DFT results

H at an interstitial site in amorphous In-W-Zn oxide (In:W:Zn = 3:1:2 at. ratio), mean over O sites bonded to 1 Zn by r2SCAN (remark: a learned potential made the glass; not checked against measurements) -> energy offset from the mean O site, q = +1 0.15 eV